First-principles data

Task: estimate the r2SCAN+rVV10 result for Br5 Cl1 Ge2 Sr1 (space group #8) (remark: doubtful: the cell and its end members may not have kept one structure).
Answer: alloy formation enthalpy from the C2/m parent compounds SrGe2Br6 and SrGe2Cl6 7.120 meV atom⁻¹